Simulation summary

Al₃RhRu₃Ti (space group Amm2)
functional: PBEsol
theoretical band gap: 0.0 eV